YZr2Co2 in I4/mmm
functional: DFT (r2SCAN)
reflectance at 450 nm: 55 %
reflectance at 550 nm: 55 %
reflectance at 633 nm: 51 %
reflectance at 650 nm: 51 %

Hf5In3 in P4/mmm
functional: DFT (r2SCAN)
reflectance at 450 nm: 49 %
reflectance at 550 nm: 53 %
reflectance at 633 nm: 53 %
reflectance at 650 nm: 52 %

Pd8In2Bi in C2/m
functional: DFT (r2SCAN)
reflectance at 450 nm: 52 %
reflectance at 550 nm: 56 %
reflectance at 633 nm: 60 %
reflectance at 650 nm: 60 %

Ti2Ru3Sn in P4/mmm
functional: DFT (r2SCAN)
reflectance at 450 nm: 60 %
reflectance at 550 nm: 54 %
reflectance at 633 nm: 55 %
reflectance at 650 nm: 55 %

Heusler PrCu2In
functional: DFT (r2SCAN)
reflectance at 450 nm: 46 %
reflectance at 550 nm: 55 %
reflectance at 633 nm: 52 %
reflectance at 650 nm: 51 %

SrAl12 in I4/mmm
functional: DFT (r2SCAN)
reflectance at 450 nm: 86 %
reflectance at 550 nm: 85 %
reflectance at 633 nm: 84 %
reflectance at 650 nm: 84 %

Pd2PtAg9 in P4/mmm
functional: DFT (r2SCAN)
reflectance at 450 nm: 47 %
reflectance at 550 nm: 60 %
reflectance at 633 nm: 66 %
reflectance at 650 nm: 67 %

MgAgAl2 in Cmcm
functional: DFT (r2SCAN)
reflectance at 450 nm: 72 %
reflectance at 550 nm: 63 %
reflectance at 633 nm: 64 %
reflectance at 650 nm: 64 %